Computed values

| Compound | Symmetry | System | Method | Remark | Result |
|---|---|---|---|---|---|
| hexagonal V4GaC2As | P-6m2, hexagonal | - | DFT (r2SCAN) | - | density of states within about 0.2 eV of the Fermi energy 0.531 states/eV per atom; Hill shear modulus 127.5 GPa; aggregate Young's modulus Y (VRH) 314.4 GPa; elastic constant C11 338.0 GPa; elastic constant C12 96.70 GPa; elastic constant C13 143.9 GPa |
| orthorhombic RuAu4Cu3 | Pmmm, orthorhombic | - | HISS | - | volume 15.0 Å^3/atom |
| orthorhombic Ta3AgAu | Fmm2, orthorhombic | Fmm2 site ordering | PET-OMAD-S (machine-learned potential) | - | transverse sound velocity v_t of the polycrystalline aggregate 1.937 km/s; Debye temperature Θ_D from the average sound velocity 251.3 K |
| monoclinic Ba4Sn2SO7 | C2/m, monoclinic | - | r2SCAN+rVV10 | - | formation energy per atom -2.45 eV atom⁻¹ |
| monoclinic Mn2Fe2Pt3 | Cm, monoclinic | keeping the Mn2Fe2Co3 lattice | DFT (r2SCAN) | - | net spin moment 1.81 μ_B/atom |
| monoclinic MnFe4Pt2Ni | Pm, monoclinic | - | DFT-PBEsol | doubtful: it relaxed to a cell whose proportions differ from the given one's by over 8% | net spin moment 1.83 μ_B/atom |
| IrPt3 | P4/nmm | - | DFT-PBEsol | - | density of states within about 0.2 eV of the Fermi energy 1.456 states/eV per atom |
| triclinic ordered NaAlAs0.75P0.25 | P1, triclinic | - | sX-LDA | - | calculated E_g 0.59 eV |
| trigonal Hf4TaSe5Te5 | P3m1, trigonal | - | vdW-DF | - | calculated E_g 0.00 eV |
| orthorhombic C2H2N2S | Pnma, orthorhombic | at 8 GPa | rVV10 | - | frequency of the lowest Γ-point optical mode (negative values denote imaginary frequencies) 27.59 cm^-1 |
| In5GaAs4Sb2 | P3m1 | - | PET-OMAD-S (machine-learned potential) | - | formation energy per atom -0.13 eV atom⁻¹ |
| Ba2I3Br | P-3m1 | - | GLLB-SC | - | harmonic mean of the directional hole effective masses 0.858 m_e |